Computed values

P-421m BaS3(001) on Ia-3 Sc2O3(100) by r²SCAN+rVV10 => work of separation 0.87 J/m², shortest distance across 1.74 Å, interface dipole 0.37 eV
1L-SnO/Ni(100) interface by r²SCAN+rVV10 => unrelaxed work of separation 1.964 J/m², spacing 2.157 Å, work function of the contact 5.005 eV, change of vacuum level on adding the sheet -0.977 eV
C49-TiSi2(010)/Si0.5Ge0.5(001) contact with Pt replacing Ti at the interface, 1.62×10¹⁴ cm⁻² by r2SCAN (remark: another sort of site lies lower; an idealized interface; this method failed its lab check) => segregation energy (from the interior of C49-TiSi2) -2.37 eV
Ni3Si on GaSb(110) by r2SCAN => interface energy 0.97 J/m²
HfC on AlGaN2(10-10) by r2SCAN => interface energy 1.98 J/m²
a-Ga0.8B0.2O1.09N0.27/4H-SiC insulator-semiconductor interface by r2SCAN (remark: a learned potential made the glass) => insulator density 4.520 g/cm³, insulator's optical permittivity 3.481
cubic SrPd2(111)/SiO2(101) (P4_12_12) interface by r²SCAN+rVV10 => shortest distance across 2.17 Å, interface dipole -3.84 eV
HfSi on Si(110), with segregated B by r2SCAN => interface energy 1.32 J/m²
cubic AlSb(110)/cubic CuI(110) interface by r²SCAN+rVV10 with HSE06 band edges (remark: not checked against measurements) => valence offset (film less substrate) 0.76 eV, conduction offset (film less substrate) -0.24 eV
Ti2Ga–H-terminated diamond(111) interface by r2SCAN => interface energy 0.82 J/m²
orthorhombic PtSi(100)/orthorhombic CaSO4(100) interface by r²SCAN+rVV10 => shortest distance across 1.80 Å, interface dipole 0.85 eV
Co(0001)/diamond-type C(111) interface by r²SCAN+rVV10 with HSE06 band edges => electron barrier 3.90 eV
Gd5Si3–β-Ga2O3(-201) interface by r2SCAN => interface energy -5.68 J/m²
VPt on 4H-SiC(000-1) by r²SCAN with HSE06 band edges (remark: this method failed its lab check) => electron barrier 1.14 eV, hole barrier 2.00 eV
Fm-3m KI(100) on I4mm BaSrTi2O6(110) [perovskite (100)] by r²SCAN+rVV10 with HSE06 band edges => valence offset (film less substrate) 1.53 eV, conduction offset (film less substrate) 2.94 eV
Fm-3m ThN(100) on R-3 ZnTiO3(0001) by r²SCAN+rVV10 with HSE06 band edges (remark: this method failed a lab check: a barrier's change between two metals on one substrate) => electron barrier 0.54 eV, hole barrier 4.22 eV
a-Ge0.5Hf0.5O1.45N0.36/GaN insulator-semiconductor interface by dielectric-dependent PBE0 (remark: a learned potential made the glass) => calculated insulator gap 5.040 eV
trigonal Ta2C(0001)/α-Th(111) interface by r²SCAN+rVV10 => work of separation 3.55 J/m², shortest distance across 3.00 Å, contact potential 1.47 eV
1L-SnS/TiC(100) interface by r²SCAN+rVV10 with HSE06 band edges (remark: this method failed a lab check: a barrier's change between two contacts, against spectra) => electron barrier 1.405 eV, hole barrier 0.733 eV
Pm-3m NdZn(111) on P63/mmc Ti2AlC(0001) by r²SCAN+rVV10 => work of separation 3.01 J/m², shortest distance across 2.73 Å, contact potential -1.21 eV
I-42d CuInSe2(110) on I-42d CdGeAs2(110) by r²SCAN+rVV10 with dielectric-dependent hybrid r²SCAN band edges (remark: not checked against measurements) => valence offset (film less substrate) -0.28 eV, conduction offset (film less substrate) 0.04 eV
Sb–InGaP2(110) interface by r²SCAN with HSE06 band edges (remark: this method failed a lab check: a barrier's change between two contacts on one III–V crystal; this method failed a lab check: a barrier's change between two nitrides or other such compounds on Si or Ge) => electron barrier 0.84 eV, hole barrier 0.89 eV
Rh3Hf gate on a-Al2O3 by r2SCAN (remark: a learned potential made the glass) => work function of the parted electrode 4.217 eV, unrelaxed work of separation 1.881 J/m²
F-43m CdTe(110) on I4/mmm Sr3Ti2O7(001) by r²SCAN+rVV10 with HSE06 band edges => valence offset (film less substrate) 1.46 eV, conduction offset (film less substrate) -0.70 eV